DFT results

Compound  Space group  System  Theory  Remark  Result  lab value
SnSi8C  R3m  -  r²SCAN  -  V/N 19.4 Å³/atom  -
Pb2InNbO6  Fm-3m  -  HSE  -  formation energy -1.81 eV atom⁻¹  -
Xe  Im-3m  -  HSE06+D3  -  density ρ 3.001 g/cm3; average nearest-neighbour interatomic distance 4.553 Å; lattice parameter along the a axis 5.257 Å; average distance from the Xe site to its 8 nearest neighbors 4.553 Å  Xe (fcc, Fm-3m): density 3560 kg/m³
VMnIr2  P4/mmm  -  r²SCAN  doubtful  near-Fermi-level density of states (DOS, window half-width ≈ 0.2 eV) 0.846 states/eV per atom; mean Fermi velocity ⟨v_F⟩ 3.785 10⁵ m/s; spin polarization near the Fermi level -44.75 %; largest atomic spin magnetic moment 3.207 μB  -
Mo3Co5  P4/mmm  -  LAK  not the ground state  total magnetic moment per atom 1.03 μ_B/atom  -
Zn3CdMg3O7  R3m  under biaxial strain of -1.2% in the (0001) plane  GGA-PBEsol  -  reciprocal of the direction-averaged inverse hole effective mass 0.594 mₑ; total energy per atom referenced to zero strain 2.749 meV per atom; average in-plane normal stress (+ tensile, − compressive) -2.775 GPa  -
GeSn11  P31m  -  PET-OMAD-S (machine-learned potential)  -  Hill-averaged shear modulus G_H 17.20 GPa; Hill-averaged Young's modulus 45.23 GPa; elastic stiffness coefficient c11 64.62 GPa; elastic stiffness coefficient c12 31.00 GPa; elastic stiffness coefficient c13 25.35 GPa; elastic stiffness coefficient c33 73.78 GPa  -
Sc6TeSe  Amm2  -  HSE  -  theoretical bandgap 0.00 eV  -
ZnPt6Sb  P4/mmm  under biaxial strain of -1.2% in the (001) plane  r²SCAN  -  V/N 15.5 Å³/atom  -
C16H12N8Se2  P-1  -  r²SCAN+D3(BJ)  -  theoretical lowest direct band-gap energy E_dir 2.116 eV  -
W3Sr2O8  C2/m  under biaxial strain of -2.4% in the (010) plane  GGA-PBEsol  -  near-Fermi-level density of states (DOS, window half-width ≈ 0.4 eV) 0.123 states/eV per atom; total energy per atom referenced to zero strain 14.79 meV per atom; average in-plane normal stress (+ tensile, − compressive) -7.408 GPa  -
4H-SnS2  -  uniaxial [11-20] strain of +1%  DD-r²SCANH  -  strong-absorption edge at α = 10 × 10⁴ cm⁻¹ 3.437 eV; R at 589 nm 21.04 %; n(589 nm) 2.695; extinction coefficient at 589 nm 0.000; n(193 nm) 3.246; extinction coefficient at 193 nm 1.673  unstrained SnS2 (P-3m1): refractive index 2.16 (along c)